DFT results

| Compound | Symmetry | System | Functional | Remark | Result |
|---|---|---|---|---|---|
| Ru2Si | Pnma | isolated [010] nanowire with a diameter of 0.79 nm, made, 15 atoms per unit cell, composition Ru10Si5 | PBEsol on rescaled r²SCAN geometries | not checked against measurements | energy ΔE above the bulk crystalline phase (T = 0 K) 1.252 eV/atom; surface excess energy based on nominal area at 0 K 3.06 J/m² |
| Ta2N | P-3m1 | isolated [2-1-10] nanowire with a diameter of 0.47 nm, made, 4 atoms per unit cell, composition Ta2N2 | RPBE on rescaled r²SCAN geometries | not checked against measurements | excess energy over the bulk crystal (0 K, surplus atoms referred to N2) 1.251 eV/atom; excess energy per nominal surface area (0 K, surplus atoms referred to N2) 1.73 J/m² |
| AuAl2 | Fm-3m | free-standing 2.97 nm thick (110) film, 14 atomic layers | r²SCAN | not checked against measurements | energy ΔE above the bulk crystalline phase (T = 0 K) 0.101 eV/atom; surface excess energy based on nominal area at 0 K 1.34 J/m² |
| Al3Ti | I4/mmm | isolated [100] nanowire with a diameter of 1.02 nm, made, D0₂₂ structure, 20 atoms per repeat, Al15Ti5 | r²SCAN | not checked against measurements; magnetic here, unlike the bulk, perhaps spuriously | energy ΔE above the bulk crystalline phase (T = 0 K) 0.757 eV/atom; surface excess energy based on nominal area at 0 K 1.98 J/m² |
| OsAl | Pm-3m | isolated 3.15 nm thick (100) slab, atomic layers: 21, termination: Al on both faces | RPBE on rescaled r²SCAN geometries | not checked against measurements | per-atom excess energy E_exc vs. bulk (0 K, extra atoms vs. Al metal) 0.045 eV/atom; excess energy normalised by nominal surface area (T = 0 K, extra atoms referred to aluminum metal) 0.82 J/m² |
| Pt2Si | I4/mmm | isolated 0.2 nm thick (112) slab, thickness of 1 atomic plane | r²SCAN | not checked against measurements | energy ΔE above the bulk crystalline phase (T = 0 K) 1.620 eV/atom; surface excess energy based on nominal area at 0 K 1.71 J/m² |
| TaN | Fm-3m | isolated 1.87 nm thick (110) slab, 12-atomic-layer-thick film | RPBE on rescaled r²SCAN geometries | not checked against measurements | energy ΔE above the bulk crystalline phase (T = 0 K) 0.089 eV/atom; surface excess energy based on nominal area at 0 K 1.23 J/m² |
| TaSi2 | P6222 | free-standing 2.4 nm thick (0001) film, 11 atomic layers | PBEsol on rescaled r²SCAN geometries | not checked against measurements | energy ΔE above the bulk crystalline phase (T = 0 K) 0.194 eV/atom; surface excess energy based on nominal area at 0 K 2.61 J/m² |
| Re | P6_3/mmc | isolated [10-10] nanowire with a diameter of 0.56 nm, made, 8 atoms/cell | r²SCAN | not checked against measurements | energy ΔE above the bulk crystalline phase (T = 0 K) 2.291 eV/atom; surface excess energy based on nominal area at 0 K 3.50 J/m² |
| HfN | Fm-3m | free-standing 0.44 nm diameter [100] nanowire, 6 atoms per repeat, as Hf3N3 | r²SCAN | not checked against measurements; magnetic here, unlike the bulk, perhaps spuriously | energy ΔE above the bulk crystalline phase (T = 0 K) 1.645 eV/atom; surface excess energy based on nominal area at 0 K 2.54 J/m² |
| Pd2Al3 | P-3m1 | isolated [2-1-10] nanowire with a diameter of 1.2 nm, made, 30 atoms per unit cell, composition Al18Pd12 | RPBE on rescaled r²SCAN geometries | not checked against measurements | energy ΔE above the bulk crystalline phase (T = 0 K) 0.513 eV/atom; surface excess energy based on nominal area at 0 K 1.51 J/m² |
| Co | P63/mmc | free-standing 1.84 nm thick (11-20) film, 15 atomic layers | RPBE on rescaled PBEsol geometries | not checked against measurements | energy ΔE above the bulk crystalline phase (T = 0 K) 0.160 eV/atom; surface excess energy based on nominal area at 0 K 2.18 J/m² |
| TiAl | P4/mmm | isolated 2.95 nm thick (110) slab, hkl in the 4-atom cell basis, number of atomic layers = 21, both surfaces terminated by Al | RPBE on rescaled r²SCAN geometries | not checked against measurements | per-atom excess energy E_exc vs. bulk (0 K, extra atoms vs. Al metal) 0.080 eV/atom; excess energy normalised by nominal surface area (T = 0 K, extra atoms referred to aluminum metal) 1.15 J/m² |
| PtSi | Pnma | isolated [100] nanowire with a diameter of 0.98 nm, made, 28 atoms per unit cell, composition Pt14Si14 | PBEsol on rescaled r²SCAN geometries | not checked against measurements; partly reconstructed from the ideal cut | energy ΔE above the bulk crystalline phase (T = 0 K) 0.611 eV/atom; surface excess energy based on nominal area at 0 K 1.60 J/m² |
| TiSi2 | Fddd | isolated [001] nanowire with a diameter of 1.28 nm, made, a shortest and c longest, Ti26Si52 per period, 78 atoms in total | PBEsol on rescaled r²SCAN geometries | not checked against measurements; partly reconstructed from the ideal cut | energy ΔE above the bulk crystalline phase (T = 0 K) 0.601 eV/atom; surface excess energy based on nominal area at 0 K 2.22 J/m² |
| HfSi2 | Cmcm | isolated [001] nanowire with a diameter of 0.92 nm, made, 15 atoms per unit cell, composition Hf5Si10 | PBEsol on rescaled r²SCAN geometries | not checked against measurements; partly reconstructed from the ideal cut | energy ΔE above the bulk crystalline phase (T = 0 K) 0.935 eV/atom; surface excess energy based on nominal area at 0 K 2.16 J/m² |
| RhSi | Pnma | isolated 0.77 nm thick (010) slab, 5-atomic-layer-thick film | r²SCAN | not checked against measurements; magnetic here, unlike the bulk, perhaps spuriously | energy ΔE above the bulk crystalline phase (T = 0 K) 0.417 eV/atom; surface excess energy based on nominal area at 0 K 1.89 J/m² |